Sc2FeRh5B2 in P4/mbm
functional: r2SCAN
remark: metallic, and in good metals electrons carry most of the heat
electronic thermal conductivity at 300 K from the Wiedemann–Franz law (PBEsol): 19 W/m-K
Pugh ratio (K/G): 2.07
P-wave velocity V_P: 6.37 km/s
shear wave velocity: 3.45 km/s
Debye velocity: 3.85 km/s
T_D: 487 K
minimum lattice contribution to the thermal conductivity: 1.3 W/m-K

rhombohedral Ca(OTf)2 (CaC2S2O6F6) in R-3
functional: r2SCAN+rVV10
G-modulus: 6.3 GPa
Young's modulus E: 15.2 GPa
Poisson's ratio (μ): 0.21
mass per unit volume: 2.28 g/cc
bulk modulus of elasticity: 7.1 GPa
universal anisotropy index A^U: 1.4